Calculated properties

| Compound | Symmetry | Theory | Result |
|---|---|---|---|
| Ta3CrB8 (tantalum chromium boride) | No. 191 | r²SCAN | average Bader charge of Ta 1.54 e; average Bader charge of Cr 1.10 e; average Bader charge of B -0.71 e |
| RbAg2Br3 (rubidium silver bromide) | No. 63 | r²SCAN+rVV10 | average Bader charge of Rb 0.87 e; average Bader charge of Ag 0.42 e; average Bader charge of Br -0.57 e |
| K3Na2LiPoO6 | Cc | r²SCAN | average Bader charge of K 0.83 e; average Bader charge of Na 0.86 e; average Bader charge of Li 0.88 e; average Bader charge of Po 2.89 e; average Bader charge of O -1.33 e |
| intermetallic SmAu3Al7 | No. 167 | r²SCAN | average Bader charge of Sm 1.55 e; average Bader charge of Au -3.60 e; average Bader charge of Al 1.32 e |
| intermetallic NiRuZnGa | No. 47 | r²SCAN | average Bader charge of Ni -0.20 e; average Bader charge of Ru -0.56 e; average Bader charge of Zn 0.34 e; average Bader charge of Ga 0.43 e |
| intermetallic Ti3PdAl2 | No. 65 | r²SCAN | average Bader charge of Ti 0.95 e; average Bader charge of Pd -2.32 e; average Bader charge of Al -0.27 e |
| RbInTiF6 (rubidium indium titanium fluoride) | No. 8 | r²SCAN+U | average Bader charge of Rb 0.92 e; average Bader charge of In 0.96 e; average Bader charge of Ti 2.57 e; average Bader charge of F -0.74 e |
| Nd4FeOS6 | No. 186 | r²SCAN | average Bader charge of Nd 2.01 e; average Bader charge of Fe 1.06 e; average Bader charge of O -1.40 e; average Bader charge of S -1.28 e |
| intermetallic YScMgZn | No. 99 | r²SCAN | average Bader charge of Y 1.23 e; average Bader charge of Sc 1.22 e; average Bader charge of Mg -0.46 e; average Bader charge of Zn -1.99 e |
| intermetallic La3Pt2Au3 | No. 63 | r²SCAN | average Bader charge of La 1.62 e; average Bader charge of Pt -1.08 e; average Bader charge of Au -0.90 e |
| Nb2V2C3 (niobium vanadium carbide) | No. 12 | r²SCAN | average Bader charge of Nb 1.56 e; average Bader charge of V 1.23 e; average Bader charge of C -1.86 e |
| CaRhRuO6 (calcium rhodium ruthenium oxide) | No. 163 | r²SCAN | average Bader charge of Ca 1.68 e; average Bader charge of Rh 1.78 e; average Bader charge of Ru 2.19 e; average Bader charge of O -0.94 e |